Simulation summary

compound, symmetry, functional, transverse speed of sound in a polycrystal [km/s], elastic Debye temperature [K]
AlIrF6 (aluminum iridium fluoride), "R-3, no. 148", PET-OMAD-S (machine-learned potential), 2.469, 356.7
HfZr2Ir6Pt3 intermetallic, "C2/m, no. 12", SevenNet-0 (machine-learned potential), 1.746, 233.5
Be2Zn2STe3, "Pmm2, no. 25", HISS, 2.675, 311.2
ordered AlAs0.8Sb0.2, "I-4, no. 82", DFT (PBEsol), 3.097, 355.3
Ba6In2ON, "Fm-3m, no. 225", DFT (LDA), 1.790, 188.4
Ba2Cd2Cu4ZnHg, C222, hybrid DFT (HSE06), 1.368, 160.2
LaSi4Ge, Cm, PET-OMAD-S (machine-learned potential), 3.222, 404.6
BaCa3Ag4Sn4 intermetallic, "C2, no. 5", MACE-MPA-0 (machine-learned potential), 1.875, 207.7
HfV2Rh9, P-3m1, SevenNet-0 (machine-learned potential), 2.452, 338.4
Al3NP2, "Imm2, no. 44", DFT (LDA), 4.700, 616.9
InAl2P2Sb, "I-4m2, no. 119", DFT (PBEsol), 2.975, 338.3
RbKLaYO4, "P2/m, no. 10", CAM-B3LYP, 3.048, 385.2